| Crystal | Symmetry | Case | Theory | Remark | CBM depth below vacuum [eV] |
|---|---|---|---|---|---|
| KAsF6 | C2/m, #12 | (010) surface plane, film 11.5 angstroms in thickness | WC | - | 3.57 |
| Yb2OS2 | P2_1/c, #14 | (010) surface plane, film 10.0 angstroms in thickness | hybrid DFT (HSE06) | 4f levels left out | 3.09 |
| BiSbSeTe2 | Cm, #8 | two-dimensional crystal, layer count 1 | r²SCAN+D3(BJ) | doubtful | 4.66 |
| CdSnO3 | P21/m | (010) surface, 11.4 Å film | HSEsol | - | 4.51 |
| PbSnTe2 | - | thin film exposing the (11-20) face, ~9 Å slab cut parallel to the {110} planes of the cubic parent structure | DFT-PBEsol | - | 3.98 |
| HgSe | Pnma, #62 | two-dimensional crystal, layer count 2 | HSE06+D3 | - | 4.19 |
| Rb2AuCl | R-3m, #166 | (10-10) surface plane, film 8.1 angstroms in thickness | DFT-PBEsol | - | 2.27 |
| Li3NbO4 | I4/mmm, #139 | (100) surface plane, film 10.2 angstroms in thickness | r²SCAN+D3(BJ) | - | 4.58 |
| In2GaPSb2 | P3m1, #156 | (11-20) surface plane, film 4.4 angstroms in thickness | WC | - | 3.58 |
| ZrTe | - | two-dimensional crystal | HSE12s | doubtful | 3.76 |
| HfSnS4 | Pmc2_1, #26 | two-dimensional crystal, layer count 3 | rVV10 | - | 6.44 |
| BaNbRhO6 | P312, #149 | (11-20) surface plane, film 10.5 angstroms in thickness | DFT-PBEsol | doubtful: the cells may be in different spin or electronic states, so their differences needn't come from the stated change | 5.77 |
| KNaPdSe2 | Cmc2_1, #36 | (110) surface plane, film 3.6 angstroms in thickness | hybrid DFT (HSE06) | - | 2.30 |
| InSnI3 | C2/m | (110) surface, 4.3 Å film | SOGGA | - | 3.28 |
| MnTeMoO6 | - | point defect v_O^{0} (site 3 of 3) in a sheet, 36 atoms/cell | HISS | doubtful | 4.38 |
| ZnTiN2 | Pna21 | (010) surface, 13.0 Å film | DFT-PBEsol | - | 2.67 |
| CaPtAs | Pmc21 | (110) surface, 11.7 Å film | DFT (r2SCAN) | - | 3.52 |
| Na2ZnSiSe4 | I-4, #82 | (100) surface plane, film 16.6 angstroms in thickness | HISS | - | 3.09 |
| Pb4SnSe5 | Immm, #71 | (100) surface plane, film 8.6 angstroms in thickness | DFT (r2SCAN) | - | 3.44 |
| LaCuO3 | Pbcm | (010) surface, 12.6 Å film | DFT-PBEsol | - | 4.13 |
| Nb3TeI7 | P3m1 | sheet, 3 layers | HSE06+D3(BJ) | doubtful | 3.84 |
| KBH4 | P4_2/nmc, #137 | (100) surface plane, film 7.0 angstroms in thickness | SG4 | - | 1.03 |
| CsBF4 | Pnma | (001) surface, 11.5 Å film | DFT-PBEsol | - | 0.97 |
| Rb2LiCoCl6 | P-3m1 | (11-20) surface, 6.8 Å film | DFT-PBEsol | - | 4.45 |